Calculated properties

## Mn0.5Fe0.5Sn2 [I4/mcm], random solid solution
DFT (r2SCAN) results
heat of mixing: 9.6 meV per atom
symmetric Margules parameter W: 0.115 eV per shared site
density: 8.02 g/cm³
departure of the cell volume from Vegard's law (positive if larger): 0.4 %

## Mn0.75Co0.25Sn2 [I4/mcm], random solid solution
DFT (r2SCAN) results
heat of mixing: 4.1 meV per atom
symmetric Margules parameter W: 0.065 eV per shared site
total spin moment per atom: 0.00 μB per atom
density: 7.95 g/cm³
departure of the cell volume from Vegard's law (positive if larger): 0.6 %